Calculated properties

* non-crystalline SiO2 with 4.1 surface OH groups per square nanometer, reaction O-H* + MoCl5 → O-MoCl4* + HCl at a full inhibitor layer of butylphosphonic acid (bound by BuPO3H2 + OH* → PC4H10O3* + H2O; 3.4 per nm²), less one molecule per cell,, A = 1.45 nm² per cell: r2SCAN+rVV10 (remark: not checked against measurements; from a constrained structure, not a true saddle; one patch of a glass that a learned potential made; the slab has a lower form) energy of the transition state with respect to the separated reactants 0.30 eV, energy barrier with respect to the adsorbed state 1.95 eV, transition-state destabilization by the inhibitor (positive if raised), inhibited minus uninhibited surface at their respective best sites 0.71 eV
* a-Si3N4 with an areal density of 4.3 per nm² for NH2 and 4.3 per nm² for NH, reaction [CH2O3S]H* + RuO4 → [CH2O3S]ORuO2(OH)* at a full inhibitor layer of methanesulfonic acid (bound by MeSO3H + NH2* → CH3SO3* + NH3; 3.4 per nm²), less one molecule per cell,, A = 1.16 nm² per cell: optB88-vdW//r2SCAN+rVV10 (remark: not checked against measurements; an unconfirmed saddle; its edge-sharing tetrahedra may be unusually reactive; one patch of a glass that a learned potential made; the slab has a lower form) energy of the transition state with respect to the separated reactants 0.61 eV, energy barrier with respect to the adsorbed state 1.40 eV